First-principles data

With PBE, we obtain for a (010) slab of In3AlP4 in No. 8 (8.3 Å film) a mean nearest-neighbor separation of 2.458 Å, a z_max − z_min of the slab's atomic positions of 6.889 Å and a min. internuclear distance of 2.343 Å.
With rSCAN, we obtain for TiBr2Cl2 in No. 3 a theoretical energy band gap of 1.98 eV.
Calculations on a (110)-oriented film of Ra (about 11 Å thick, with Hf for the outermost Ra) with PBEsol yield a theoretical energy band gap of 0.00 eV.
With PET-OMat-S (machine-learned potential), we obtain for Cd2Mg3Zn5Te10 in No. 6 a Hill-averaged shear modulus GH of 16.31 GPa, a VRH-averaged elastic modulus E of 42.78 GPa, a maximum phonon frequency at Γ (simulation cell) of 262.9 cm⁻¹, an E_mix (ref. CdZn4Te5 and CdMg4Te5, both Cm) of 6.922 meV/atom, a Poisson's ratio (Hill) of 0.311 and an isotropic aggregate VP of 3.494 km s⁻¹.
Calculations on a (10-10) slab of ZnO (5.6 Å film) with PBEsol yield a theoretical energy band gap of 1.28 eV. In the lab, bulk ZnO (P63mc) shows a band gap of 3.2 eV (bulk).
With vdW-DF2, we obtain for a (010) slab of SnGeO4 in No. 65 (13.3 Å film) an E_vac − E_CBM of 7.02 eV.
With PBE, we obtain for Al3GaP2As2 in No. 160 (remark: doubtful: the cell and its end members may not have kept one structure) an E_mix (ref. Al2PAs and Ga2PAs, both R3m) of 5.164 meV/atom.
Calculations on O substituting for N (O_N) (site 4 of 8) in Si3Ge3N8 in No. 9 (1 in 16) with PBEsol yield a net μ_spin per cell of 1 μ_B and a largest on-site spin moment of 0.132 μ_B.
Calculations on neutral Li at an interstitial site (Li_i) in Cs2SiAs2 in No. 72 (30-atom cell, from the pure elements) with PBE+D3(BJ) (remark: doubtful: it includes the strain energy of another functional's geometry) yield an E_f of 0.85 eV.
Calculations on a (010) slab of ZrTiN in No. 65 (7.7 Å film) with PBE yield a work function of 3.35 eV.
Calculations on a (100) slab of MgPb in No. 51 (16.0 Å film) with PBEsol (remark: doubtful: the cells may differ in a second way, such as a distortion that only some of them made, so their differences needn't come from the stated change) yield a work function of 3.82 eV.
Calculations on Nb substituting for Ta (Nb_Ta) in CrTaO4 in No. 65 (1 in 4) with PBEsol yield a lattice parameter a of 6.451 Å, a b-axis length of 6.553 Å, a lattice parameter c of 3.037 Å, an average of the 6 shortest interatomic distances from the doping site of 1.992 Å and a per-atom volume change ΔV/V0 of -0.205 %.
With PBEsol, we obtain for YBiV2O8 in No. 119 a mean atomic volume of 13.7 Å^3/atom.
Calculations on GeSb2Te4 in No. 12 with PET-OMat-S (machine-learned potential) (remark: doubtful) yield a mean atomic volume of 30.0 Å^3/atom.
With PBE, we obtain for Pt5InAs in No. 123 a lattice parameter a of 4.059 Å and a lattice parameter c of 7.154 Å. Measurements on it find a = 3.997, c = 7.055 Å (tetragonal).
With LDA, we obtain for YAlO3 in No. 155 a theoretical largest Eg near the Fermi energy of 3.961 eV and a theoretical highest occupied to lowest unoccupied eigenvalue gap of 3.961 eV.